Calculated properties

crystal; case; method; remark; result
Si(111), with one H on each top Si atom, then modified (H replaced by F: 5.2 per nm²); recoil ejection of F from the surface, kick along the outward normal to the F atom, which has 1 F-Si bond to the surface and is outermost, 1.15 nm² cell at 0 K, one trajectory after a recoil of 6.702 eV; r2SCAN molecular dynamics; -; "ΔPE at 6.86 fs 1.70 eV; ΔPE at 15.21 fs 3.43 eV; ΔPE at 24.21 fs 4.51 eV; ΔPE at 37.71 fs 5.33 eV; ΔPE at 54.21 fs 5.73 eV; ΔPE at 72.21 fs 5.83 eV"
non-crystalline In–Ga–Zn oxide with [In]:[Ga]:[Zn] = 3:1:2; "O atom (bonded to 4 In; 2.55 Å from the defect) at an O vacancy (charge +2; the missing O was bonded to 2 In and 1 Ga; nearest metals In at 2.2 Å, In at 2.5 Å, Ga at 3.0 Å, Ga at 3.1 Å and In at 3.3 Å)"; LAK on r2SCAN geometries; "such values missed their lab check; a learned potential made the glass; includes a lasting rearrangement of the glass"; C_Q(¹⁷O) -3.24 MHz